First-principles data

## RbRh2As2 in I4/mmm
r2SCAN meta-GGA results
average volume per atom: 22.6 A^3/atom

## cubic Co$_2$ZnSe$_4$ in No. 227
r2SCAN+rVV10 results
average volume per atom: 18.3 A^3/atom

## tetragonal IrLaCa$_3$ in No. 123
r2SCAN meta-GGA results
average volume per atom: 36.8 A^3/atom

## K2TiZnSi2 in P-4m2
r2SCANh results
average volume per atom: 24.9 A^3/atom

## monoclinic Tl$_2$GaTiAs$_3$O$_{12}$ in No. 9
r2SCAN meta-GGA results
average volume per atom: 14.8 A^3/atom

## rhombohedral Ga$_6$Zn in No. 148
r2SCAN meta-GGA results
average volume per atom: 17.6 A^3/atom

## orthorhombic Al$_3$CuPd in No. 63
r2SCAN meta-GGA results
average volume per atom: 15.3 A^3/atom

## tetragonal Al$_3$Ir$_2$ in No. 139
vdW-DF-cx results
average volume per atom: 13.9 A^3/atom